Simulation summary

When cyclo-C(CCH₂)CHCH(O)CHCH adsorbed on Ru(10-11) is calculated with rev-vdW-DF2, the d_min(C–Ru), adsorbate C to surface Ru is 2.08 Å, the d_min(O–Ru), adsorbate O to surface Ru is 2.08 Å, the longest C–C bond in the adsorbed species is 1.53 Å and the C–O bond length in the adsorbate is 1.44 Å.